First-principles data

r²SCAN run on tetragonal Li4AgCl5 (I4/m) finished: total magnetic moment per atom = 0.0 μB/atom
r²SCAN run on CsPt2Zn2 (I4/mmm) finished: average volume per atom = 21 Å^3/atom
r2SCAN+rVV10 run on trigonal BaMoO3Br2 (P3m1) finished: formation enthalpy = -2.1 eV/atom
r²SCAN run on tetragonal RbMnCrSe2 (I-4m2) finished: total magnetic moment per atom = 0.0 μB/atom
r²SCAN run on tetragonal Cs2KMnF6 (I4/mmm) finished: average volume per atom = 18 Å^3/atom
r2SCAN+U run on monoclinic Rb2KVF6 (P21/c) finished: theoretical lowest direct bandgap = 1.87 eV
optB86b-vdW run on CsPdBr3 (Pm-3m) finished: average volume per atom = 29 Å^3/atom
r²SCAN run on orthorhombic Ba2AsCl (Pnma) finished: formation enthalpy = -2.0 eV/atom
r2SCAN+U run on orthorhombic Li3Ni2Cr3O8 (F222) finished: average volume per atom = 9 Å^3/atom
r²SCAN run on monoclinic NbCo2B (P21/c) finished: ρ = 8.54 g/cm^3, energy relative to competing phases = 47 meV/atom, cohesive energy = 5.90 eV/atom, N(EF) = 0.45 per eV per atom
r²SCAN run on rhombohedral MgCr5SeS7 (R3m) finished: maximum local magnetic moment = 3.27 μB, magnetisation μ0M = 0.70 T, magnitude of the spin polarisation of the Fermi-level density of states = 100 %, energy by which FM order is favored over the best competing order = 27.8 meV per magnetic atom
r²SCAN run on orthorhombic Lu2Mg3Co2 (Cmmm) finished: theoretical Eg = 0.0 eV
r2SCAN+rVV10 run on LiPbBiCl6 (P-6) finished: theoretical lowest direct bandgap = 2.69 eV
r2SCAN+rVV10 run on SrAs3 (C2/m) finished: average volume per atom = 25 Å^3/atom
r2SCAN+rVV10 run on tetragonal YAgS2 (I41md) finished: ρ = 5.01 g/cm^3, energy relative to competing phases = 20 meV/atom, cohesive energy = 4.97 eV/atom
r²SCAN run on trigonal KB2O3F (P-3) finished: ρ = 2.64 g/cm^3, energy relative to competing phases = 15 meV/atom, cohesive energy = 5.95 eV/atom